Computed values

Ni4IrPd3 (I4/mmm); r2SCAN; small-sphere absorption in water over the 400–700 nm range 14 μm²/μm³; small-sphere absorption in water over the 700–1350 nm range 2.9 μm²/μm³
Sc3Nb2C4 (C2/m); r2SCAN; small-sphere absorption in water over the 400–700 nm range 15 μm²/μm³; small-sphere absorption in water over the 700–1350 nm range 6.6 μm²/μm³